Computed values

formula; space group; system; theory; remark; substitution energy E_sub [eV]
O₃ZnZr; R3c, No. 161; Al substitutional on Zn, substituted fraction x = 1/8; LDA; doubtful: it includes the strain energy of another functional's geometry; -1.46
MoS₄Zr; R3m, No. 160; Hf substitutional on Zr, substituted fraction x = 1/4; PBE+D3(BJ); -; 0.00
Si4C3Ge; P-43m; Ga substituting for Si, 1 in 32; GGA-PBE; -; 0.86
Ti3Zn3N; Fd-3m; O substituting for N, 1 in 4; MACE-MPA-0 (machine-learned potential); -; -1.37
marcasite-type As₂Ru; -; Si substitutional on As, substituted fraction x = 1/16; GGA-PBE; doubtful: it includes the strain energy of another functional's geometry; 0.70
WMo3S8; Pmm2; As substituting for S (site 3 of 4), 1 in 16; PET-OMAD-S+D3(BJ) (machine-learned potential); -; 1.74
ordered PbS₀.₅Se₀.₅; R3̄m, No. 166; Bi substitutional on S, substituted fraction x = 1/7; GGA-PBE; doubtful: it includes the strain energy of another functional's geometry; 2.26
BaCaNb₂O₆; P4mm, No. 99; Sr substitutional on Ca, substituted fraction x = 1/4; PET-MAD-S 1.6 (machine-learned potential); -; -0.61
AlBi₂FeO₆; R3, No. 146; Sn substitutional on Bi (site 1 of 2), substituted fraction x = 1/8; GGA-PBEsol; -; 0.11
ordered Cd₀.₂₅Zn₀.₇₅Se; P4̄3m, No. 215; Sb substitutional on Cd, substituted fraction x = 1/4; LDA; doubtful: it includes the strain energy of another functional's geometry; 3.03
LaAgPbSb; P4/nmm; Au substituting for Ag, 1 in 8; WC; doubtful: it includes the strain energy of another functional's geometry; -0.40
In2O3; R3m; Ce substituting for In (5-fold site), 1 in 14; r²SCAN; doubtful; -3.82
BP; R3m, No. 160; Si substitutional on P, substituted fraction x = 1/25; r²SCAN+rVV10; doubtful; 1.63
TlVO3; Pbcm; H substituting for O (site 3 of 3), 1 in 24; GGA-PBEsol; -; 3.86
B12AsP; R3m; C substituting for B (site 1 of 4), 1 in 48; r²SCAN+D3(BJ); doubtful: it includes the strain energy of another functional's geometry; 3.07
Mg2AgCuAs2; P-4m2; Pb substituting for As, 1 in 8; AM05; doubtful: it includes the strain energy of another functional's geometry; 1.48